Simulation summary

amorphous InGaZnO4 of low density (4.75 g/cm³), In atom (neighbours O at 2.04, 2.06, 2.10 and 2.10 Å; nearest metal Zn at 3.03 Å; 4.46 Å from the defect) at an O vacancy (charge +1; the missing O was bonded to 2 In and 1 Ga; nearest metals In at 1.6 Å, Ga at 1.9 Å, Zn at 2.5 Å, In at 2.8 Å and Ga at 3.0 Å) / HSE06 on r2SCAN geometries (remark: not checked against measurements; a learned potential made the glass; this method's Ga and In couplings were 30 to 70% too small in two measured radicals; the isotropic part lacks core polarization; this form is never the stable one in HSE06) / a_iso(¹¹⁵In) 83.0 MHz / smallest-magnitude principal value of the ¹¹⁵In hyperfine tensor 79.0 MHz / middle eigenvalue of the In-115 hyperfine matrix (ordered by magnitude) 80.0 MHz / principal value of A(¹¹⁵In) with the largest magnitude 92.0 MHz
α-cristobalite SiO2(101) with 4.9 single silanols per nm², band of the C-O stretch of CO bonded to Mo (the lower in wavenumber of 2 such; 4 modes per cell) at the reacting site after the step Mo(CO)6 → Mo(CO)5* + CO, 1.6 nm² cell / rev-vdW-DF2 (remark: not checked against measurements; the product may have lower forms) / infrared intensity per cell for polarization perpendicular to the surface 760 km/mol